## AgBi2Se3Cl [No. 11]
HISS results
theoretical smallest direct gap: 1.837 eV

## copper chromium disulfide [No. 160], neutral interstitial Cr (Cr(i)), 28 atoms per supercell
r²SCAN results
total magnetization of the cell: 25 μ_B
maximum site-projected spin moment: 3.495 μ_B

## BaZnP, (010) film, about 12 Å thick (on the ordered crystal's own axes), with Hg for the outermost Zn
HSE06 results
theoretical smallest direct gap: 0.694 eV

## C15 ZrCo2 [No. 227], Ta atom occupying a Zr lattice site (Ta(Zr)), 1 out of 8
GGA-PBEsol results
DOS within ~0.4 eV of EF: 1.285 states/eV per atom

## Zr2PdNiCu2Ga2 [P-4m2]
GGA-PBEsol results
DOS within ~0.4 eV of EF: 0.417 states/eV per atom

## Ag2Al [No. 129], (100) facet, 5.7 Å thick film
HSE06 results
theoretical band gap: 0.00 eV

## Ca4Ir [No. 141], Ni atom occupying an Ir lattice site (Ni(Ir)), 1 out of 6
r²SCAN results
substitutional energy: 1.36 eV

## MgSn2O5 [No. 36], neutral Sn monovacancy (V(Sn)) (site 2 of 2), 32 atoms per supercell
HSE06 results
theoretical largest Eg near the Fermi energy: 2.713 eV
theoretical electronic gap between occupied and empty levels: 2.713 eV
total magnetization of the cell: 2 μ_B
maximum site-projected spin moment: 0.554 μ_B

## WIrO4 [No. 65]
GGA-PBEsol results
enthalpy of formation: -1.43 eV atom⁻¹

## W4MoC5 [No. 187], O atom occupying a C lattice site (O(C)) (site 1 of 3), O doping level: 2.86%
HSE06 results
DOS within ~0.4 eV of EF: 0.084 states/eV per atom

## Ge6SnSe8 [No. 148], free-standing 2D crystal, 2 ML
LDA results
theoretical band gap: 0.56 eV

## Au4In [No. 87], (100) facet, 13.2 Å thick film
r²SCAN+D3(BJ) results
DOS within ~0.2 eV of EF: 0.261 states/eV per atom

## WPt2, (010) slab, ~8 Å thick, outermost Pt replaced by Au
r²SCAN results
DOS within ~0.2 eV of EF: 0.848 states/eV per atom

## AgMnSe2 [No. 160], (11-20) facet, 7.3 Å thick film
r²SCAN results
remark: not the ground state
net magnetic moment μ: 1.00 Bohr magnetons per atom

## Sr2HfS4 [No. 55], (100) facet, 10.9 Å thick film
r²SCAN+SOC results
remark: doubtful: it includes the strain energy of another functional's geometry
specific surface energy: 0.91 J/m^2

## Co3Si [No. 194], In atom occupying a Co lattice site (In(Co)), 1 out of 18
HISS results
DOS within ~0.4 eV of EF: 0.325 states/eV per atom

## Mo3ReS4Se4 [Imm2], neutral Re-on-Se antisite (next to 3 Mo), 24-atom cell, from the pure elements
rVV10 results
E_f: 5.58 eV

## Bi4SeTe5 [No. 12], (010) facet, 8.7 Å thick film
mBEEF results
ionization energy: 5.26 eV

## Sr2Sb2Te [I4/mmm], (101) surface, 16.6 Å film
HSE06 results
electron affinity: 2.52 eV

## PdPt7Te12 [No. 6]
GGA-PBEsol results
ρ_calc: 10.68 g/cm³
mean nearest-neighbour distance: 2.652 angstrom
unit-cell edge length a: 6.946 angstrom
lattice parameter b: 4.013 angstrom
c lattice constant: 16.91 angstrom
conventional unit-cell parameter β: 97.90 °

## strontium zincate [No. 152], neutral Sr monovacancy (V(Sr)), 36 atoms per supercell
r²SCAN results
mean radial displacement of the defect's first coordination shell (positive outward): 0.452 angstrom
largest displacement magnitude among host-lattice atoms: 0.549 angstrom

## Mg2SeTe [No. 122], (110) facet, 8.8 Å thick film
HISS results
electron affinity: 3.02 eV

## Sc3Ru2Al [P4/mmm]
HLE17 results
DOS within ~0.2 eV of EF: 0.537 states/eV per atom

## Hf2RhAl3 [R-3m]
LDA results
DOS within ~0.4 eV of EF: 0.790 states/eV per atom

## Hf2S3Se [No. 164]
HSE06+D3 results
theoretical smallest direct gap: 1.623 eV

## NiWP2 [No. 194], (10-10) facet, 11.5 Å thick film
r²SCAN+rVV10 results
DOS within ~0.2 eV of EF: 0.412 states/eV per atom

## HfZrMoN3 [No. 186]
vdW-DF results
DOS within ~0.4 eV of EF: 0.476 states/eV per atom

## chalcopyrite cadmium silicon diarsenide, N atom occupying an As lattice site (N(As)), 1 out of 16
r²SCANh results
theoretical largest Eg near the Fermi energy: 1.222 eV
theoretical electronic gap between occupied and empty levels: 1.222 eV
measured: undoped CdSiAs2 (chalcopyrite, I-42d): band gap = 1.55 eV (at Γ)

## Ag2CdGeTe4 [I-42m], Ga substituting for Ge, 1 in 4
r²SCAN results
unit-cell edge length a: 6.336 angstrom
c lattice constant: 12.81 angstrom
mean distance between the dopant and its 4 nearest neighbours: 2.634 angstrom
ΔV/V (per-atom volumes): -0.397 %

## In3GaAl4Sb7As [No. 6]
MACE-MPA-0 (machine-learned potential) results
G_VRH: 21.74 GPa
E_VRH: 56.43 GPa
maximum zone-centre vibrational frequency of the computational cell: 311.3 cm^-1
energy relative to the composition-weighted average of In3GaAl4Sb8 and In3GaAl4As8 in their Pm forms: 5.186 meV/atom
Poisson's ratio (Hill): 0.298
Vickers hardness (empirical model): 3.283 GPa

## VMo4 [No. 12]
r²SCAN+SOC results
V/N: 15.1 Å3/atom

## Ir5Co4 [No. 139], (110) facet, 11.0 Å thick film
optB88-vdW results
remark: not the ground state
DOS within ~0.2 eV of EF: 1.770 states/eV per atom
spin polarisation of the electronic states near the Fermi level: -15.23 %
maximum site-projected spin moment: 1.539 μ_B